DFT results

| Compound | Space group | System | Functional | Remark | Surface energy [J/m2] |
|---|---|---|---|---|---|
| YPd2In2 | P21/m | (012) surface | r2SCAN | - | 1.1 |
| ScRhZn | Cmcm | (001) surface | r2SCAN | - | 1.5 |
| K₂HfO₃ | P6₃/mcm, No. 193 | (112̄2) surface | r2SCAN | - | 0.7 |
| A15 V₃As | Pm3̄n, No. 223 | (210) surface | PBEsol | - | 2.6 |
| AgCuZnSnSe4 | I-4 | (213) surface | r²SCAN+rVV10 | may be polar | 0.6 |
| LaInS₃ | Pnma, No. 62 | (112) surface | r2SCAN | - | 0.6 |
| Ti₅TaC₅ | C2/m, No. 12 | (101) surface | r2SCAN | - | 1.9 |
| Co2Ni2Cu | P-3m1 | (0001) surface | r2SCAN | - | 1.7 |
| TaRu3 | P-6m2 | (20-23) surface | r2SCAN | - | 2.7 |
| Pt₉Ga₃B₄ | P6̄2c, No. 190 | (112̄1) surface | r2SCAN | - | 1.6 |
| CuInSnS₄ | P4₁22, No. 91 | (101) surface | r2SCAN | may be polar | 0.5 |
| HoIn₁₅Sb₁₆ | Cm, No. 8 | (021) surface | r²SCAN+rVV10 | - | 0.5 |
| Mg₄Ti₅SiO₁₆ | Cm, No. 8 | (110) surface | r2SCAN | - | 1.1 |
| Sr₂ScNbO₆ | P2₁/c, No. 14 | (101̄) surface | r2SCAN | - | 1.3 |
| Hf₂CoAl₃ | P6₃/mmc, No. 194 | (112̄0) surface | r2SCAN | - | 2.0 |
| Ca₄SiN₄ | P2₁/c, No. 14 | (100) surface | r2SCAN | - | 1.2 |